Calculated properties

Crystal & System & Theory & Remark & Bond dissociation energy at 0 K [eV] \\
\hline
the gas-phase dissociation SiHClBr → SiClBr + H & - & CCSD(T)//ωB97X-D3(BJ) & not checked against measurements & 2.00 \\
cleavage of the CH$_{2}$FCHF–F bond in gas-phase CH$_{2}$FCHF$_{2}$ & parent molecule: 1,1,2-trifluoroethane & PBE0-D3(BJ)//ωB97X-D3(BJ) & not checked against measurements & 4.90 \\